Calculated properties

Crystal; Space group; Case; Method; Remark; Result
RhPtAl2; Fm-3m, #225; -; RPA@r2SCAN; -; energy relative to the I4/mmm structure 33.48 meV/atom
Ga4SiGeS2; I-4; -; GGA-PBEsol; doubtful; static permittivity 16.6
Pb4Se3S; Cm, #8; lattice parameters set to Sn4Se3S values; r²SCAN; -; theoretical band gap 1.37 eV
Gd3RbK2S6; C2/m, #12; -; SevenNet-l3i5 (machine-learned potential); -; lowest optical phonon at the zone centre (negative if imaginary) 71.96 cm⁻¹
Pb2LaNbO6; I4/m, #87; -; r2SCAN+rVV10; -; volume 15.2 Å³/atom
GaAl3N3P; Amm2; -; mBJ; -; mean electron mass 0.30 m_e
Y2Fe2BC; Imma, #74; -; DFT-LDA; -; density of states within about 0.4 eV of the Fermi level 0.954 states/eV per atom
PbN3Cl; P2_1/m, #11; +0.8% axial strain in the [001] direction; SG4; -; theoretical smallest direct gap 2.904 eV